Relaxed structures from a DFT study of Cu substituting for Sc at the coincidence interface of Al3Sc(111) with Si-terminated 3C-SiC(111)

They can include metastable forms and reference structures, such as a clean host or a free molecule. Learned potentials proposed many of the starting structures, and made any amorphous part.

A periodic cell (Al72C52CuSc23Si52), relaxed in r2SCAN with the first 42 atoms held:
200
Lattice="11.5584 0 0 -5.7792 10.0099 0 -5.7792 3.3366 24.418" pbc="T T T"
Si -1.353 5.386 20.948
Si -3.546 7.731 20.938
Si -0.467 8.432 20.938
Si -5.741 10.021 20.948
Si -2.613 10.748 20.938
Si 0.468 11.504 20.948
Si 0.934 3.042 20.951
Si 4.047 3.822 20.981
Si -4.425 4.646 20.951
Si 1.764 6.127 20.981
Si -6.657 6.952 20.981
Si 2.645 9.213 20.951
Si -7.988 12.307 20.989
C -3.136 5.917 21.523
C -0.034 6.62 21.521
C -5.331 8.262 21.521
C -2.209 8.97 21.458
C 0.899 9.693 21.523
C -4.389 11.3 21.523
C -1.26 12.028 21.521
C -0.912 3.6 21.637
C 2.263 4.311 21.634
C -6.189 5.163 21.634
C 3.079 7.427 21.634
C -7.508 10.533 21.637
C -9.764 12.778 21.637
Sc -5.177 3.928 23.545
Al -2.055 3.921 23.535
Sc 0.688 4.052 23.545
Al -0.542 6.639 23.52
Al -5.061 8.692 23.52
Sc -7.916 8.92 23.545
Al -6.658 11.362 23.535
Al -9.471 11.628 23.535
Al -1.023 11.58 23.52
Al 3.391 4.073 23.639
Al -6.547 6.259 23.639
Al -3.393 6.317 23.55
Al 2.309 6.569 23.639
Al 0.681 9.271 23.55
Al -3.914 11.323 23.55
Sc -2.209 8.97 23.655
Al -0.747 1.419 1.543
Al 2.142 1.413 1.478
Al 5.042 1.481 1.47
Al 7.857 1.468 1.542
Sc 0.724 3.885 1.479
Al -2.182 4.003 1.544
Al 3.622 3.967 1.535
Sc 6.506 4.044 1.478
Al -0.764 6.435 1.47
Al 2.1 6.421 1.534
Al -3.62 6.507 1.478
Al 4.986 6.512 1.533
Al -5.13 8.984 1.469
Sc -2.21 8.97 1.507
Al 0.627 8.982 1.479
Sc 3.478 8.971 1.477
Al 0.686 2.279 3.876
Sc 3.582 2.285 3.856
Al 6.464 2.304 3.887
Sc 9.348 2.297 3.886
Al -0.764 4.791 3.886
Al 2.134 4.789 3.891
Al 5.015 4.814 3.89
Al 7.914 4.814 3.874
Al -2.212 7.3 3.881
Sc 0.662 7.295 3.856
Al 3.554 7.298 3.891
Sc 6.459 7.32 3.854
Al -3.657 9.806 3.882
Al -0.764 9.804 3.88
Al 2.105 9.807 3.876
Al 5.003 9.805 3.886
Al -0.774 3.139 6.265
Al 2.125 3.136 6.252
Al 5.015 3.115 6.256
Al 7.896 3.122 6.263
Sc -2.235 5.635 6.286
Al 0.661 5.639 6.255
Sc 3.566 5.633 6.3
Al 6.449 5.632 6.252
Al -3.659 8.146 6.254
Al -0.777 8.13 6.252
Al 2.124 8.13 6.252
Al 5.022 8.146 6.253
Al -2.203 10.633 6.252
Sc 0.687 10.62 6.287
Al 3.574 10.638 6.263
Sc -5.092 10.656 6.287
Sc 6.401 3.925 8.592
Sc 0.666 4.029 8.593
Sc 3.625 8.944 8.593
Sc -2.215 8.969 8.614
Al 5.058 1.424 8.674
Al 7.962 1.43 8.681
Al -0.772 1.53 8.678
Al 2.141 1.511 8.685
Al -2.276 3.929 8.679
Al 3.568 3.948 8.656
Al -0.827 6.444 8.673
Al -3.712 6.46 8.685
Al 2.104 6.473 8.656
Al 5.02 6.476 8.656
Al 0.708 8.928 8.685
Al -5.095 9.031 8.673
Al 6.631 2.151 10.954
Cu -2.204 2.296 10.963
Al 0.648 2.436 10.993
Al -3.771 4.708 10.992
Al -0.986 4.719 10.954
Al 2.155 4.82 10.967
Al 4.97 4.821 10.969
Al -2.351 7.278 10.978
Al 3.561 7.257 10.97
Al -0.681 9.699 10.979
Al 2.254 9.756 10.992
Al -3.611 9.932 10.979
Al -6.512 10.027 10.955
Sc 3.725 2.285 11.069
Sc 0.582 7.165 11.068
Sc -5.177 7.448 11.069
Si -2.208 2.297 13.381
Si 0.884 3.014 13.434
Si 4.016 3.869 13.419
Si -4.376 4.615 13.434
Si -1.282 5.357 13.423
Si 1.819 6.131 13.419
Si 4.875 6.9 13.419
Si -3.459 7.643 13.415
Si -0.436 8.552 13.415
Si 2.646 9.27 13.433
Si -5.801 9.972 13.424
Si -2.733 10.714 13.415
Si 0.456 11.579 13.424
C 4.418 2.04 13.978
C 2.231 4.339 14.043
C 5.362 5.12 14.044
C 0.034 6.696 13.978
C 3.119 7.441 14.043
C -5.3 8.164 13.978
C 7.585 2.82 14.068
C -0.872 3.563 14.068
C -3.045 5.879 14.08
C -2.21 8.969 14.059
C 0.886 9.791 14.079
C -7.559 10.516 14.068
C -4.467 11.239 14.079
Si 2.229 4.353 15.946
Si 5.351 5.112 15.947
Si 0.026 6.682 15.921
Si 3.132 7.436 15.946
Si -5.308 8.178 15.922
Si -1.345 12.049 15.922
Si -3.979 2.806 15.953
Si -0.881 3.576 15.953
Si -3.076 5.88 15.96
Si -2.209 8.97 15.95
Si 0.9 9.764 15.96
Si -7.544 10.518 15.953
Si -4.451 11.265 15.96
C 2.667 2.556 16.545
C 5.782 3.311 16.54
C 0.454 4.879 16.54
C -4.872 6.39 16.545
C -1.751 7.176 16.541
C 1.357 7.954 16.545
C -7.083 8.709 16.54
C -3.991 9.47 16.541
C -0.884 10.263 16.541
C -2.654 4.086 16.571
C 3.57 5.633 16.551
C 2.243 11.026 16.57
C -6.216 11.798 16.571
Si 2.684 2.555 18.45
Si 5.788 3.306 18.448
Si 0.446 4.877 18.448
Si -1.765 7.175 18.44
Si -7.081 8.717 18.448
Si -3.985 9.484 18.44
Si -0.875 10.252 18.44
Si -2.656 4.085 18.459
Si 3.571 5.633 18.458
Si -4.878 6.404 18.45
Si 1.348 7.941 18.45
Si 2.246 11.025 18.459
Si -6.215 11.8 18.459
C -1.338 5.37 19.049
C -3.552 7.685 19.03
C -0.424 8.45 19.03
C -5.761 10.017 19.049
C -2.65 10.776 19.03
C 0.474 11.524 19.049
C 0.893 3.087 19.058
C 4.019 3.841 19.072
C -4.443 4.588 19.058
C 1.794 6.142 19.072
C -6.659 6.918 19.072
C 2.704 9.226 19.058
C -7.988 12.307 19.088

A periodic cell (Al72C52CuSc23Si52), relaxed in r2SCAN with the first 42 atoms held:
200
Lattice="11.5584 0 0 -5.7792 10.0099 0 -5.7792 3.3366 24.418" pbc="T T T"
Si -1.353 5.386 20.948
Si -3.546 7.731 20.938
Si -0.467 8.432 20.938
Si -5.741 10.021 20.948
Si -2.613 10.748 20.938
Si 0.468 11.504 20.948
Si 0.934 3.042 20.951
Si 4.047 3.822 20.981
Si -4.425 4.646 20.951
Si 1.764 6.127 20.981
Si -6.657 6.952 20.981
Si 2.645 9.213 20.951
Si -7.988 12.307 20.989
C -3.136 5.917 21.523
C -0.034 6.62 21.521
C -5.331 8.262 21.521
C -2.209 8.97 21.458
C 0.899 9.693 21.523
C -4.389 11.3 21.523
C -1.26 12.028 21.521
C -0.912 3.6 21.637
C 2.263 4.311 21.634
C -6.189 5.163 21.634
C 3.079 7.427 21.634
C -7.508 10.533 21.637
C -9.764 12.778 21.637
Sc -5.177 3.928 23.545
Al -2.055 3.921 23.535
Sc 0.688 4.052 23.545
Al -0.542 6.639 23.52
Al -5.061 8.692 23.52
Sc -7.916 8.92 23.545
Al -6.658 11.362 23.535
Al -9.471 11.628 23.535
Al -1.023 11.58 23.52
Al 3.391 4.073 23.639
Al -6.547 6.259 23.639
Al -3.393 6.317 23.55
Al 2.309 6.569 23.639
Al 0.681 9.271 23.55
Al -3.914 11.323 23.55
Sc -2.209 8.97 23.655
Al -0.738 1.403 1.526
Al 2.149 1.398 1.462
Al 5.044 1.467 1.457
Al 7.859 1.452 1.525
Sc 0.731 3.868 1.468
Al 3.627 3.948 1.52
Al -2.176 3.989 1.525
Sc 6.513 4.029 1.466
Al -0.755 6.422 1.455
Al 2.104 6.407 1.525
Al -3.617 6.495 1.465
Al 4.992 6.498 1.525
Al -5.126 8.965 1.454
Sc -2.205 8.955 1.495
Al 0.631 8.964 1.465
Sc 3.48 8.958 1.464
Sc 3.588 2.256 3.833
Sc 9.36 2.263 3.828
Al 7.922 4.784 3.845
Sc 0.673 7.265 3.836
Sc 6.471 7.293 3.842
Al 0.697 2.252 3.855
Al 6.47 2.275 3.863
Al -0.744 4.758 3.86
Al 2.138 4.757 3.867
Al 5.022 4.784 3.861
Al -2.201 7.27 3.854
Al 3.564 7.272 3.869
Al -3.652 9.78 3.857
Al -0.754 9.776 3.857
Al 2.116 9.774 3.854
Al 5.015 9.772 3.861
Al -0.743 3.098 6.198
Al 2.132 3.099 6.229
Al 5.017 3.079 6.226
Al 7.906 3.081 6.187
Sc -2.208 5.602 6.227
Al 0.684 5.598 6.242
Sc 3.568 5.587 6.249
Al 6.456 5.579 6.208
Al -3.646 8.096 6.233
Al -0.755 8.084 6.224
Al 2.141 8.081 6.229
Al 5.037 8.087 6.238
Al -2.196 10.597 6.225
Al 3.599 10.58 6.202
Sc -5.064 10.591 6.258
Sc 0.685 10.569 6.254
Al 7.927 1.366 8.535
Al -2.232 3.914 8.517
Al 4.997 6.39 8.549
Al -0.695 1.415 8.562
Al 5.033 1.383 8.629
Sc 6.448 3.842 8.563
Al 3.569 3.908 8.628
Sc 0.657 3.976 8.601
Al -3.658 6.406 8.562
Sc -2.184 8.941 8.556
Sc 3.636 8.927 8.572
Al 2.161 1.451 8.656
Al -0.817 6.433 8.653
Al 2.156 6.434 8.668
Al 0.707 8.868 8.68
Al -5.039 8.864 8.755
Cu -5.136 6.647 10.515
Sc -2.192 2.23 10.728
Al 6.542 2.077 10.931
Al -0.989 4.786 10.936
Sc 3.685 2.247 11.05
Al 0.692 2.428 11.009
Al -3.76 4.625 11.012
Al 4.982 4.684 10.959
Al 2.199 4.837 10.991
Al 3.861 7.231 10.972
Al -2.609 7.304 10.965
Al -0.744 9.643 10.973
Al 2.299 9.627 11.001
Al -6.372 9.827 10.96
Al -3.616 9.87 10.99
Sc 0.581 7.151 11.095
Si -2.21 2.314 13.417
Si 4.007 3.882 13.43
Si -1.275 5.372 13.429
Si 1.83 6.145 13.439
Si 4.889 6.955 13.416
Si -3.502 7.687 13.407
Si -0.45 8.565 13.435
Si -5.812 9.982 13.45
Si -2.738 10.727 13.439
Si 0.458 11.599 13.44
Si 0.881 3.032 13.458
Si -4.393 4.618 13.45
Si 2.646 9.273 13.456
C 4.412 2.056 13.986
C 5.352 5.155 14.028
C 0.035 6.717 13.983
C -5.303 8.188 14.018
C 7.559 2.841 14.105
C -0.858 3.597 14.103
C 2.232 4.354 14.063
C -3.058 5.901 14.052
C 3.119 7.453 14.071
C -2.22 8.986 14.078
C 0.878 9.807 14.079
C -7.562 10.511 14.107
C -4.474 11.256 14.09
Si 5.343 5.135 15.943
Si -3.084 5.896 15.948
Si 0.026 6.697 15.93
Si -5.314 8.197 15.935
Si -1.351 12.064 15.933
Si -3.993 2.824 15.97
Si -0.877 3.597 15.969
Si 2.229 4.368 15.962
Si 3.132 7.447 15.963
Si -2.216 8.984 15.962
Si 0.897 9.779 15.965
Si -7.548 10.522 15.973
Si -4.457 11.28 15.971
C 5.769 3.331 16.55
C -4.875 6.402 16.549
C -1.756 7.187 16.542
C -0.887 10.277 16.549
C 2.663 2.568 16.556
C -2.658 4.104 16.573
C 0.458 4.898 16.557
C 3.569 5.645 16.566
C 1.353 7.969 16.554
C -7.087 8.717 16.566
C -3.995 9.486 16.556
C 2.237 11.039 16.581
C -6.219 11.811 16.582
Si -1.768 7.181 18.441
Si -3.987 9.493 18.447
Si -0.877 10.261 18.444
Si 2.681 2.563 18.457
Si 5.781 3.317 18.452
Si -2.659 4.096 18.46
Si 0.448 4.888 18.456
Si 3.57 5.641 18.466
Si -4.88 6.41 18.451
Si 1.346 7.95 18.455
Si -7.083 8.723 18.458
Si 2.242 11.033 18.464
Si -6.217 11.808 18.465
C -3.554 7.69 19.033
C -0.427 8.456 19.033
C -2.651 10.783 19.037
C 0.892 3.095 19.064
C 4.016 3.847 19.08
C -4.446 4.594 19.062
C -1.339 5.377 19.053
C 1.794 6.15 19.079
C -6.659 6.923 19.079
C 2.701 9.232 19.065
C -5.763 10.023 19.056
C 0.471 11.532 19.053
C -7.99 12.315 19.091

A periodic cell (Al72C52CuSc23Si52), relaxed in r2SCAN with the first 42 atoms held:
200
Lattice="11.5584 0 0 -5.7792 10.0099 0 -5.7792 3.3366 24.418" pbc="T T T"
Si -1.353 5.386 20.948
Si -3.546 7.731 20.938
Si -0.467 8.432 20.938
Si -5.741 10.021 20.948
Si -2.613 10.748 20.938
Si 0.468 11.504 20.948
Si 0.934 3.042 20.951
Si 4.047 3.822 20.981
Si -4.425 4.646 20.951
Si 1.764 6.127 20.981
Si -6.657 6.952 20.981
Si 2.645 9.213 20.951
Si -7.988 12.307 20.989
C -3.136 5.917 21.523
C -0.034 6.62 21.521
C -5.331 8.262 21.521
C -2.209 8.97 21.458
C 0.899 9.693 21.523
C -4.389 11.3 21.523
C -1.26 12.028 21.521
C -0.912 3.6 21.637
C 2.263 4.311 21.634
C -6.189 5.163 21.634
C 3.079 7.427 21.634
C -7.508 10.533 21.637
C -9.764 12.778 21.637
Sc -5.177 3.928 23.545
Al -2.055 3.921 23.535
Sc 0.688 4.052 23.545
Al -0.542 6.639 23.52
Al -5.061 8.692 23.52
Sc -7.916 8.92 23.545
Al -6.658 11.362 23.535
Al -9.471 11.628 23.535
Al -1.023 11.58 23.52
Al 3.391 4.073 23.639
Al -6.547 6.259 23.639
Al -3.393 6.317 23.55
Al 2.309 6.569 23.639
Al 0.681 9.271 23.55
Al -3.914 11.323 23.55
Sc -2.209 8.97 23.655
Al -0.733 1.428 1.527
Al 2.156 1.423 1.468
Al 5.051 1.494 1.459
Al 7.865 1.48 1.526
Sc 0.737 3.892 1.474
Al -2.173 4.018 1.527
Al 3.634 3.977 1.53
Sc 6.516 4.054 1.49
Al -0.749 6.445 1.453
Al 2.114 6.431 1.527
Al -3.613 6.517 1.464
Al 5.002 6.522 1.525
Al -5.117 8.991 1.46
Sc -2.198 8.979 1.5
Al 0.64 8.991 1.464
Sc 3.49 8.983 1.475
Sc 3.608 2.308 3.837
Sc 9.366 2.321 3.822
Sc 0.688 7.315 3.835
Sc 6.485 7.333 3.835
Al 0.713 2.297 3.857
Al 6.483 2.33 3.891
Al -0.739 4.807 3.865
Al 2.162 4.804 3.875
Al 5.038 4.833 3.896
Al 7.933 4.835 3.873
Al -2.193 7.316 3.859
Al 3.585 7.317 3.875
Al -3.635 9.827 3.866
Al -0.739 9.831 3.86
Al 2.133 9.83 3.858
Al 5.03 9.822 3.868
Al -0.734 3.173 6.196
Al 2.184 3.174 6.241
Sc -2.179 5.692 6.232
Al 0.709 5.665 6.235
Al -3.627 8.163 6.235
Al -0.739 8.162 6.229
Al 2.166 8.154 6.229
Al 5.056 8.155 6.237
Sc 0.705 10.622 6.236
Al -2.156 10.687 6.238
Al 3.604 10.663 6.194
Al 5.094 3.19 6.329
Al 7.892 3.178 6.259
Al 6.473 5.614 6.323
Sc 3.586 5.676 6.265
Sc -5.035 10.676 6.263
Al 7.951 1.423 8.515
Al -0.692 1.522 8.531
Al -2.188 4.027 8.5
Al 5.11 1.563 8.639
Sc 0.694 4.047 8.586
Al 3.7 3.993 8.634
Al 5.089 6.449 8.637
Al -3.697 6.462 8.639
Al -0.771 6.51 8.612
Al 2.176 6.496 8.623
Al -5.038 9.027 8.637
Sc -2.17 9.018 8.573
Al 0.739 8.971 8.63
Sc 3.662 9.002 8.581
Al 2.214 1.552 8.658
Cu 6.908 3.691 8.794
Sc -2.182 2.344 10.71
Al 6.554 2.209 10.928
Al 5.091 4.771 10.886
Al -0.899 4.854 10.938
Al -6.432 9.99 10.929
Al 0.713 2.483 10.995
Al -3.744 4.776 10.96
Al 2.222 4.86 10.99
Al -2.284 7.328 10.95
Sc 0.69 7.259 10.966
Al 3.652 7.283 10.96
Al -0.647 9.755 10.954
Al 2.279 9.787 10.992
Al -3.555 9.937 10.957
Sc 3.715 2.298 11.107
Sc -5.113 7.469 11.087
Si -2.213 2.275 13.398
Si 3.975 3.879 13.431
Si -4.409 4.593 13.439
Si -1.282 5.33 13.447
Si 1.783 6.128 13.431
Si 4.854 6.891 13.425
Si -3.467 7.632 13.421
Si -0.441 8.505 13.411
Si 2.64 9.244 13.444
Si -5.82 9.959 13.434
Si -2.748 10.704 13.421
Si 0.434 11.562 13.431
Si 0.875 3.017 13.456
C 4.393 2.036 13.97
C 5.338 5.111 14.041
C 0.011 6.675 14.027
C -5.31 8.148 13.978
C 7.544 2.81 14.08
C -0.868 3.558 14.107
C 2.209 4.342 14.073
C -3.062 5.857 14.065
C 3.102 7.422 14.06
C -2.216 8.956 14.056
C 0.871 9.77 14.07
C -7.567 10.477 14.098
C -4.483 11.227 14.077
Si 5.334 5.103 15.95
Si 0.014 6.669 15.945
Si -5.318 8.165 15.925
Si -2.218 8.96 15.949
Si -1.361 12.046 15.922
Si -4.003 2.798 15.957
Si -0.884 3.57 15.972
Si 2.215 4.351 15.965
Si -3.089 5.864 15.958
Si 3.121 7.423 15.957
Si 0.891 9.752 15.957
Si -7.552 10.496 15.965
Si -4.465 11.257 15.962
C 2.654 2.548 16.549
C 5.763 3.306 16.548
C -4.882 6.378 16.546
C -1.768 7.166 16.546
C -4 9.461 16.54
C -0.894 10.257 16.537
C -2.667 4.075 16.574
C 0.447 4.873 16.569
C 3.561 5.625 16.566
C 1.347 7.947 16.555
C -7.09 8.692 16.555
C 2.232 11.017 16.571
C -6.225 11.786 16.579
Si -1.775 7.169 18.443
Si -3.991 9.478 18.44
Si -0.881 10.248 18.438
Si 2.676 2.549 18.453
Si 5.778 3.302 18.452
Si -2.664 4.08 18.461
Si 0.442 4.873 18.461
Si 3.566 5.629 18.466
Si -4.885 6.398 18.452
Si 1.343 7.938 18.455
Si -7.085 8.708 18.454
Si 2.239 11.02 18.459
Si -6.22 11.793 18.463
C -3.559 7.68 19.033
C -0.43 8.446 19.031
C -2.655 10.771 19.031
C 0.468 11.52 19.05
C 0.888 3.081 19.064
C 4.012 3.836 19.077
C -4.45 4.583 19.06
C -1.345 5.366 19.053
C 1.79 6.139 19.08
C -6.663 6.912 19.078
C 2.7 9.222 19.061
C -5.765 10.011 19.052
C -7.993 12.302 19.09

A periodic cell (Al72C52CuSc23Si52), relaxed in r2SCAN with the first 42 atoms held:
200
Lattice="11.5584 0 0 -5.7792 10.0099 0 -5.7792 3.3366 24.418" pbc="T T T"
Si -1.353 5.386 20.948
Si -3.546 7.731 20.938
Si -0.467 8.432 20.938
Si -5.741 10.021 20.948
Si -2.613 10.748 20.938
Si 0.468 11.504 20.948
Si 0.934 3.042 20.951
Si 4.047 3.822 20.981
Si -4.425 4.646 20.951
Si 1.764 6.127 20.981
Si -6.657 6.952 20.981
Si 2.645 9.213 20.951
Si -7.988 12.307 20.989
C -3.136 5.917 21.523
C -0.034 6.62 21.521
C -5.331 8.262 21.521
C -2.209 8.97 21.458
C 0.899 9.693 21.523
C -4.389 11.3 21.523
C -1.26 12.028 21.521
C -0.912 3.6 21.637
C 2.263 4.311 21.634
C -6.189 5.163 21.634
C 3.079 7.427 21.634
C -7.508 10.533 21.637
C -9.764 12.778 21.637
Sc -5.177 3.928 23.545
Al -2.055 3.921 23.535
Sc 0.688 4.052 23.545
Al -0.542 6.639 23.52
Al -5.061 8.692 23.52
Sc -7.916 8.92 23.545
Al -6.658 11.362 23.535
Al -9.471 11.628 23.535
Al -1.023 11.58 23.52
Al 3.391 4.073 23.639
Al -6.547 6.259 23.639
Al -3.393 6.317 23.55
Al 2.309 6.569 23.639
Al 0.681 9.271 23.55
Al -3.914 11.323 23.55
Sc -2.209 8.97 23.655
Al -0.745 1.418 1.525
Al 2.146 1.41 1.461
Al 5.04 1.48 1.456
Al 7.855 1.466 1.525
Sc 0.727 3.882 1.468
Al -2.181 4.005 1.526
Al 3.623 3.964 1.525
Sc 6.508 4.046 1.468
Al -0.763 6.437 1.455
Al 2.098 6.421 1.524
Al -3.619 6.511 1.462
Al 4.987 6.513 1.524
Al -5.127 8.982 1.455
Sc -2.209 8.97 1.508
Al 0.623 8.979 1.461
Sc 3.475 8.97 1.467
Sc 3.582 2.281 3.822
Sc 9.348 2.296 3.834
Al 7.907 4.818 3.85
Sc 0.66 7.296 3.821
Sc 6.464 7.32 3.823
Al 0.694 2.282 3.852
Al 6.455 2.308 3.862
Al -0.755 4.795 3.862
Al 2.135 4.79 3.875
Al 5.013 4.813 3.876
Al -2.212 7.297 3.868
Al 3.556 7.296 3.876
Al -3.658 9.806 3.869
Al -0.761 9.805 3.866
Al 2.104 9.797 3.852
Al 5.004 9.794 3.861
Al -0.761 3.147 6.201
Al 2.133 3.127 6.227
Al 4.997 3.104 6.234
Al 7.881 3.129 6.2
Sc -2.23 5.631 6.228
Al 6.452 5.643 6.229
Al 0.661 5.657 6.231
Al 2.115 8.127 6.228
Al 5.039 8.136 6.232
Sc 0.686 10.625 6.229
Al 3.576 10.62 6.199
Sc -5.096 10.651 6.229
Sc 3.565 5.632 6.295
Al -3.609 8.168 6.29
Al -0.82 8.158 6.284
Al -2.208 10.578 6.287
Al 7.885 1.399 8.522
Al -0.71 1.479 8.523
Al -2.262 4.007 8.522
Al 4.967 1.334 8.629
Al 2.185 1.438 8.64
Al 3.553 3.938 8.639
Sc 6.422 3.9 8.576
Sc 0.634 4.022 8.575
Al -3.673 6.533 8.638
Al 2.102 6.487 8.638
Al 5.034 6.469 8.64
Al -0.863 6.567 8.63
Al 0.622 8.925 8.64
Al -4.971 8.998 8.631
Sc 3.635 8.973 8.577
Cu -2.21 8.982 9.151
Sc -2.216 2.296 10.681
Al 6.52 2.137 10.928
Al -0.941 4.818 10.927
Al -6.449 9.94 10.928
Al 0.671 2.44 10.986
Al -3.788 4.724 10.987
Al 2.125 4.831 10.962
Al 4.972 4.788 10.963
Al -2.332 7.275 11
Al 3.587 7.275 10.965
Al -0.686 9.72 11.008
Al 2.245 9.733 10.986
Al -3.629 9.917 11.006
Sc 3.671 2.309 11.074
Sc 0.627 7.199 11.072
Sc -5.171 7.388 11.072
Si -2.208 2.298 13.386
Si 0.887 3.028 13.442
Si 4.014 3.873 13.435
Si -4.39 4.612 13.444
Si -1.274 5.354 13.434
Si 1.824 6.132 13.434
Si 4.873 6.897 13.436
Si -3.465 7.645 13.436
Si -0.434 8.547 13.437
Si 2.656 9.261 13.443
Si -5.807 9.968 13.436
Si -2.729 10.719 13.437
Si 0.456 11.587 13.436
C 4.413 2.04 13.99
C 0.037 6.701 13.989
C -5.298 8.16 13.99
C 7.564 2.827 14.095
C -0.857 3.579 14.095
C 2.235 4.346 14.061
C 5.354 5.121 14.063
C -3.045 5.877 14.077
C 3.122 7.436 14.062
C -2.21 8.97 14.066
C 0.888 9.793 14.078
C -7.553 10.496 14.095
C -4.47 11.241 14.078
Si 0.03 6.684 15.932
Si -5.308 8.175 15.933
Si -1.348 12.052 15.933
Si -3.989 2.809 15.964
Si -0.875 3.583 15.964
Si 2.23 4.358 15.96
Si 5.346 5.111 15.961
Si -3.076 5.876 15.963
Si 3.135 7.433 15.96
Si -2.209 8.97 15.96
Si 0.904 9.766 15.964
Si -7.541 10.509 15.964
Si -4.455 11.269 15.964
C -1.752 7.176 16.544
C -3.992 9.472 16.545
C -0.883 10.263 16.545
C 2.665 2.557 16.552
C 5.774 3.313 16.556
C -2.655 4.087 16.576
C 0.459 4.886 16.556
C 3.57 5.634 16.569
C -4.87 6.388 16.553
C 1.358 7.957 16.553
C -7.08 8.703 16.556
C 2.244 11.026 16.576
C -6.215 11.799 16.577
Si -1.765 7.174 18.443
Si -3.986 9.485 18.443
Si -0.875 10.252 18.443
Si 2.682 2.556 18.455
Si 5.785 3.307 18.456
Si -2.657 4.086 18.462
Si 0.448 4.88 18.456
Si 3.571 5.634 18.468
Si -4.877 6.403 18.455
Si 1.349 7.943 18.455
Si -7.08 8.715 18.456
Si 2.246 11.025 18.462
Si -6.215 11.801 18.462
C -3.551 7.685 19.032
C -0.424 8.45 19.032
C -2.65 10.776 19.032
C 0.893 3.088 19.062
C 4.017 3.84 19.079
C -4.444 4.587 19.062
C -1.338 5.371 19.052
C 1.794 6.144 19.079
C -6.658 6.917 19.079
C 2.705 9.226 19.062
C -5.761 10.017 19.052
C 0.474 11.524 19.052
C -7.988 12.307 19.09
